Relaxed structures from a DFT study of CH3CH2I adsorbed on Ru(0001) precovered with 2.9 CH2CHCH2 per nm²

They can include metastable forms and reference structures, such as a clean host or a free molecule. Learned potentials proposed many of the starting structures, and made any amorphous part.

A slab (C11H20IRu64), relaxed in rev-vdW-DF2 with the first 32 atoms held:
96
Lattice="10.8425 0 0 -5.4212 9.3898 0 0 0 25" pbc="T T F"
Ru 0 1.565 6
Ru 2.711 1.565 6
Ru 5.421 1.565 6
Ru 8.132 1.565 6
Ru -1.355 3.912 6
Ru 1.355 3.912 6
Ru 4.066 3.912 6
Ru 6.777 3.912 6
Ru -2.711 6.26 6
Ru 0 6.26 6
Ru 2.711 6.26 6
Ru 5.421 6.26 6
Ru -4.066 8.607 6
Ru -1.355 8.607 6
Ru 1.355 8.607 6
Ru 4.066 8.607 6
Ru 1.355 0.783 8.138
Ru 4.066 0.783 8.138
Ru 6.777 0.783 8.138
Ru 9.487 0.783 8.138
Ru 0 3.13 8.138
Ru 2.711 3.13 8.138
Ru 5.421 3.13 8.138
Ru 8.132 3.13 8.138
Ru -1.355 5.477 8.138
Ru 1.355 5.477 8.138
Ru 4.066 5.477 8.138
Ru 6.777 5.477 8.138
Ru -2.711 7.825 8.138
Ru 0 7.825 8.138
Ru 2.711 7.825 8.138
Ru 5.421 7.825 8.138
Ru 0.011 1.557 10.246
Ru 6.779 3.91 10.232
Ru 2.73 1.555 10.288
Ru 5.428 1.55 10.265
Ru 8.159 1.566 10.267
Ru -1.342 3.909 10.269
Ru 1.369 3.903 10.263
Ru 4.076 3.907 10.303
Ru -2.698 6.262 10.252
Ru 0.003 6.253 10.264
Ru 2.727 6.252 10.257
Ru 5.423 6.256 10.27
Ru -4.064 8.599 10.299
Ru -1.349 8.599 10.26
Ru 1.355 8.594 10.285
Ru 4.08 8.609 10.268
Ru 1.373 0.777 12.346
Ru 4.081 0.776 12.314
Ru 6.806 0.755 12.318
Ru 0.006 3.137 12.3
Ru 5.448 3.113 12.326
Ru 1.361 5.455 12.295
Ru 6.79 5.47 12.29
Ru -2.698 7.829 12.327
Ru 2.713 7.79 12.305
Ru 9.425 0.793 12.373
Ru 2.73 3.105 12.36
Ru 8.135 3.15 12.383
Ru -1.328 5.462 12.381
Ru 4.076 5.454 12.389
Ru 0.029 7.816 12.39
Ru 5.449 7.808 12.383
C 8.197 1.049 14.233
H 7.138 0.636 14.316
C 7.052 3.331 14.296
H 6.06 2.825 14.395
C -1.177 7.044 14.419
C 4.136 6.978 14.388
H 3.193 7.571 14.448
C 8.222 2.5 14.463
C -1.224 5.61 14.538
H -2.144 7.588 14.507
C 5.365 7.712 14.544
C 3.994 5.555 14.55
C 0.019 7.821 14.559
I 1.499 2.201 14.684
H 7.047 4.311 14.786
H 8.789 0.431 14.928
H -0.317 5.144 14.945
H 3.012 5.201 14.884
H 5.289 8.737 14.921
H -0.103 8.846 14.915
H 9.079 2.913 15.003
H 4.829 5.034 15.032
H -2.14 5.207 14.976
H 6.199 7.151 14.986
H 0.879 7.299 14.996
H 4.61 1.552 15.141
H 2.729 0.031 15.955
C 4.242 1.616 16.182
C 2.849 1.073 16.273
H 4.295 2.67 16.495
H 4.942 1.039 16.814
H 2.312 1.282 17.205

A slab (C11H20IRu64), relaxed in rev-vdW-DF2 with the first 32 atoms held:
96
Lattice="10.8425 0 0 -5.4212 9.3898 0 0 0 25" pbc="T T F"
Ru 0 1.565 6
Ru 2.711 1.565 6
Ru 5.421 1.565 6
Ru 8.132 1.565 6
Ru -1.355 3.912 6
Ru 1.355 3.912 6
Ru 4.066 3.912 6
Ru 6.777 3.912 6
Ru -2.711 6.26 6
Ru 0 6.26 6
Ru 2.711 6.26 6
Ru 5.421 6.26 6
Ru -4.066 8.607 6
Ru -1.355 8.607 6
Ru 1.355 8.607 6
Ru 4.066 8.607 6
Ru 1.355 0.783 8.138
Ru 4.066 0.783 8.138
Ru 6.777 0.783 8.138
Ru 9.487 0.783 8.138
Ru 0 3.13 8.138
Ru 2.711 3.13 8.138
Ru 5.421 3.13 8.138
Ru 8.132 3.13 8.138
Ru -1.355 5.477 8.138
Ru 1.355 5.477 8.138
Ru 4.066 5.477 8.138
Ru 6.777 5.477 8.138
Ru -2.711 7.825 8.138
Ru 0 7.825 8.138
Ru 2.711 7.825 8.138
Ru 5.421 7.825 8.138
Ru 5.426 1.56 10.228
Ru 0.021 1.557 10.253
Ru 2.702 1.564 10.287
Ru 8.128 1.566 10.296
Ru -1.348 3.901 10.252
Ru 1.37 3.909 10.268
Ru 4.067 3.909 10.271
Ru 6.787 3.906 10.265
Ru -2.697 6.247 10.259
Ru -0.012 6.257 10.281
Ru 2.717 6.257 10.255
Ru 5.426 6.252 10.289
Ru -4.056 8.601 10.276
Ru -1.348 8.595 10.259
Ru 1.362 8.613 10.279
Ru 4.071 8.595 10.263
Ru 1.381 0.772 12.313
Ru 4.048 0.765 12.328
Ru 9.497 0.769 12.319
Ru 0.001 3.11 12.306
Ru 5.446 3.118 12.3
Ru 1.369 5.486 12.307
Ru 6.788 5.478 12.307
Ru -2.716 7.811 12.312
Ru 2.714 7.823 12.311
Ru 6.755 0.767 12.414
Ru 2.696 3.11 12.386
Ru 8.128 3.132 12.398
Ru -1.348 5.473 12.387
Ru 4.097 5.458 12.379
Ru 0.044 7.811 12.359
Ru 5.452 7.807 12.358
C 5.433 1.194 14.158
H 4.34 0.854 14.26
C -1.47 3.904 14.403
C 2.738 4.614 14.368
H 1.829 5.259 14.438
C 6.365 0.138 14.485
C 2.528 3.203 14.542
H -0.546 3.285 14.468
C -1.313 5.326 14.546
C 4.001 5.283 14.535
C 0.466 8.134 14.467
H 5.556 2.175 14.645
C 8.133 3.203 14.565
I 4.712 8.962 14.694
H 8.195 2.18 14.944
H 1.527 2.911 14.877
H -0.345 5.669 14.918
H 1.193 7.431 14.903
H -0.524 7.986 14.929
H 7.311 3.79 14.993
H 4.807 4.672 14.963
H -2.161 5.847 15.004
H 3.958 6.288 14.962
H -3.169 7.834 14.972
H 7.243 0.39 15.092
H 3.327 2.655 15.054
H 1.629 0.854 15.417
C 1.181 0.02 15.968
C -3.394 8.174 16.004
H -3.878 7.347 16.546
H -2.424 8.382 16.492
H 0.753 0.34 16.925

A slab (C11H20IRu64), relaxed in rev-vdW-DF2 with the first 32 atoms held:
96
Lattice="10.8425 0 0 -5.4212 9.3898 0 0 0 25" pbc="T T F"
Ru 0 1.565 6
Ru 2.711 1.565 6
Ru 5.421 1.565 6
Ru 8.132 1.565 6
Ru -1.355 3.912 6
Ru 1.355 3.912 6
Ru 4.066 3.912 6
Ru 6.777 3.912 6
Ru -2.711 6.26 6
Ru 0 6.26 6
Ru 2.711 6.26 6
Ru 5.421 6.26 6
Ru -4.066 8.607 6
Ru -1.355 8.607 6
Ru 1.355 8.607 6
Ru 4.066 8.607 6
Ru 1.355 0.783 8.138
Ru 4.066 0.783 8.138
Ru 6.777 0.783 8.138
Ru 9.487 0.783 8.138
Ru 0 3.13 8.138
Ru 2.711 3.13 8.138
Ru 5.421 3.13 8.138
Ru 8.132 3.13 8.138
Ru -1.355 5.477 8.138
Ru 1.355 5.477 8.138
Ru 4.066 5.477 8.138
Ru 6.777 5.477 8.138
Ru -2.711 7.825 8.138
Ru 0 7.825 8.138
Ru 2.711 7.825 8.138
Ru 5.421 7.825 8.138
Ru -1.343 8.611 10.242
Ru 0.016 1.565 10.264
Ru 2.715 1.564 10.268
Ru 5.428 1.567 10.269
Ru 8.137 1.567 10.281
Ru -1.358 3.901 10.271
Ru 1.364 3.919 10.27
Ru 4.071 3.916 10.268
Ru 6.787 3.907 10.263
Ru -2.706 6.251 10.278
Ru 0.025 6.261 10.266
Ru 2.72 6.252 10.25
Ru 5.43 6.26 10.261
Ru -4.055 8.607 10.285
Ru 1.369 8.598 10.261
Ru 4.079 8.604 10.266
Ru 4.09 0.793 12.299
Ru 9.478 0.785 12.329
Ru -0.017 3.104 12.311
Ru 5.437 3.117 12.307
Ru 8.124 3.143 12.314
Ru -1.332 5.442 12.325
Ru 2.719 7.817 12.299
Ru 5.425 7.832 12.331
Ru -2.671 7.854 12.303
Ru 1.372 0.753 12.395
Ru 6.785 0.816 12.353
Ru 2.733 3.124 12.367
Ru 1.29 5.481 12.373
Ru 4.054 5.494 12.367
Ru 6.796 5.482 12.398
Ru 0.001 7.852 12.402
C 0.047 5.665 14.229
H -1.048 5.342 14.307
C 5.525 6.317 14.338
C 1.334 2.14 14.383
H 5.537 7.442 14.379
C -0.859 8.051 14.409
H 0.343 2.651 14.46
C 2.509 2.969 14.505
C 4.243 5.684 14.514
C 0.214 7.099 14.478
H -1.892 7.67 14.528
C 1.327 0.72 14.569
C 6.781 5.665 14.565
I 8.17 0.405 14.675
H 0.395 0.272 14.92
H 2.339 3.975 14.896
H 0.58 4.983 14.909
H -3.236 6.289 14.916
H 3.435 6.327 14.881
H -0.711 9.026 14.887
H 2.228 0.285 15.016
H 3.378 2.476 14.962
H 4.283 4.707 15.005
H 1.139 7.409 14.973
H 6.733 4.691 15.057
H 5.743 2.433 15.195
H 8.194 3.049 15.494
C 7.71 2.237 16.055
C 6.219 2.351 16.192
H 5.787 1.479 16.708
H 5.939 3.251 16.768
H 8.257 1.994 16.974

A slab (C11H20IRu64), relaxed in rev-vdW-DF2 with the first 32 atoms held:
96
Lattice="10.8425 0 0 -5.4212 9.3898 0 0 0 25" pbc="T T F"
Ru 0 1.565 6
Ru 2.711 1.565 6
Ru 5.421 1.565 6
Ru 8.132 1.565 6
Ru -1.355 3.912 6
Ru 1.355 3.912 6
Ru 4.066 3.912 6
Ru 6.777 3.912 6
Ru -2.711 6.26 6
Ru 0 6.26 6
Ru 2.711 6.26 6
Ru 5.421 6.26 6
Ru -4.066 8.607 6
Ru -1.355 8.607 6
Ru 1.355 8.607 6
Ru 4.066 8.607 6
Ru 1.355 0.783 8.138
Ru 4.066 0.783 8.138
Ru 6.777 0.783 8.138
Ru 9.487 0.783 8.138
Ru 0 3.13 8.138
Ru 2.711 3.13 8.138
Ru 5.421 3.13 8.138
Ru 8.132 3.13 8.138
Ru -1.355 5.477 8.138
Ru 1.355 5.477 8.138
Ru 4.066 5.477 8.138
Ru 6.777 5.477 8.138
Ru -2.711 7.825 8.138
Ru 0 7.825 8.138
Ru 2.711 7.825 8.138
Ru 5.421 7.825 8.138
Ru 0.011 1.557 10.246
Ru 6.779 3.911 10.231
Ru 2.73 1.555 10.288
Ru 5.428 1.55 10.265
Ru 8.16 1.566 10.267
Ru -1.341 3.91 10.269
Ru 1.369 3.903 10.263
Ru 4.076 3.907 10.303
Ru -2.698 6.262 10.252
Ru 0.004 6.253 10.264
Ru 2.727 6.253 10.258
Ru 5.423 6.256 10.27
Ru -4.064 8.6 10.299
Ru -1.349 8.6 10.261
Ru 1.356 8.594 10.285
Ru 4.08 8.609 10.268
Ru 1.373 0.777 12.346
Ru 4.081 0.777 12.313
Ru 6.806 0.756 12.318
Ru 0.006 3.138 12.301
Ru 5.448 3.113 12.326
Ru 1.361 5.457 12.296
Ru 6.79 5.47 12.29
Ru -2.699 7.829 12.327
Ru 2.712 7.79 12.305
Ru 9.425 0.793 12.374
Ru 2.73 3.106 12.36
Ru 8.136 3.151 12.383
Ru -1.326 5.462 12.381
Ru 4.077 5.455 12.389
Ru 0.028 7.818 12.389
Ru 5.449 7.808 12.383
C 8.198 1.049 14.233
H 7.137 0.64 14.315
C 7.06 3.335 14.297
H 6.066 2.832 14.395
C -1.185 7.05 14.413
C 4.137 6.979 14.388
H 3.192 7.569 14.449
C 8.227 2.5 14.463
C -1.213 5.616 14.537
H -2.161 7.58 14.497
C 5.364 7.717 14.544
C 3.999 5.556 14.55
C -0.003 7.847 14.557
I 1.504 2.198 14.685
H 7.058 4.316 14.787
H 8.787 0.429 14.928
H -0.298 5.165 14.942
H 3.019 5.198 14.886
H 5.284 8.742 14.92
H -0.145 8.873 14.904
H 9.086 2.911 15.002
H 4.838 5.038 15.031
H -2.122 5.202 14.978
H 6.198 7.158 14.987
H 0.863 7.343 15.006
H 4.63 1.618 15.184
H 2.774 0.037 15.925
C 4.24 1.655 16.217
C 2.86 1.074 16.27
H 4.259 2.705 16.549
H 4.942 1.086 16.854
H 2.302 1.244 17.198

A slab (C11H20IRu64), relaxed in rev-vdW-DF2 with the first 32 atoms held:
96
Lattice="10.8425 0 0 -5.4212 9.3898 0 0 0 25" pbc="T T F"
Ru 0 1.565 6
Ru 2.711 1.565 6
Ru 5.421 1.565 6
Ru 8.132 1.565 6
Ru -1.355 3.912 6
Ru 1.355 3.912 6
Ru 4.066 3.912 6
Ru 6.777 3.912 6
Ru -2.711 6.26 6
Ru 0 6.26 6
Ru 2.711 6.26 6
Ru 5.421 6.26 6
Ru -4.066 8.607 6
Ru -1.355 8.607 6
Ru 1.355 8.607 6
Ru 4.066 8.607 6
Ru 1.355 0.783 8.138
Ru 4.066 0.783 8.138
Ru 6.777 0.783 8.138
Ru 9.487 0.783 8.138
Ru 0 3.13 8.138
Ru 2.711 3.13 8.138
Ru 5.421 3.13 8.138
Ru 8.132 3.13 8.138
Ru -1.355 5.477 8.138
Ru 1.355 5.477 8.138
Ru 4.066 5.477 8.138
Ru 6.777 5.477 8.138
Ru -2.711 7.825 8.138
Ru 0 7.825 8.138
Ru 2.711 7.825 8.138
Ru 5.421 7.825 8.138
Ru 8.129 1.559 10.247
Ru -4.064 8.611 10.247
Ru -0.005 1.567 10.256
Ru 2.724 1.564 10.265
Ru 5.424 1.562 10.251
Ru -1.346 3.915 10.265
Ru 1.369 3.913 10.293
Ru 4.065 3.907 10.262
Ru 6.771 3.908 10.275
Ru -2.702 6.262 10.256
Ru 0 6.26 10.282
Ru 2.72 6.261 10.261
Ru 5.428 6.261 10.269
Ru -1.352 8.599 10.299
Ru 1.365 8.61 10.276
Ru 4.07 8.603 10.278
Ru 1.356 0.774 12.298
Ru 4.092 0.789 12.328
Ru 6.782 0.769 12.303
Ru 0.014 3.086 12.322
Ru -1.369 5.468 12.321
Ru 1.376 5.49 12.347
Ru 4.066 5.495 12.302
Ru 6.76 5.481 12.297
Ru 2.723 7.859 12.317
Ru 9.488 0.86 12.358
Ru 2.69 3.121 12.393
Ru 5.406 3.151 12.37
Ru 8.114 3.183 12.385
Ru -2.716 7.82 12.372
Ru 5.408 7.819 12.383
Ru 0.009 7.854 12.362
C -0.995 1.976 14.246
H -0.181 2.763 14.342
C 3.927 2.421 14.385
C 8.318 3.999 14.418
C -4.162 8.458 14.398
H 1.24 0.177 14.478
H 4.01 1.31 14.469
C 8.532 2.583 14.469
C 5.161 3.158 14.513
C -2.868 7.837 14.532
C 2.624 2.988 14.559
H -1.642 4.64 14.589
C 5.423 7.784 14.558
I 0.527 6.519 14.703
H 10.141 1.159 14.924
H 7.762 1.946 14.911
H 1.838 2.313 14.909
H 5.047 4.168 14.932
H 7.402 4.4 14.86
H 4.583 8.38 14.92
H -2.07 8.471 14.93
H 5.985 2.599 14.963
H 2.579 3.986 15.011
H -2.871 6.832 14.972
H 5.468 6.774 14.984
H 2.309 9.166 15.042
H 3.021 6.846 15.827
C 2.135 8.844 16.087
C 2.109 7.346 16.173
H 1.189 9.292 16.429
H 2.952 9.259 16.705
H 1.762 6.935 17.129
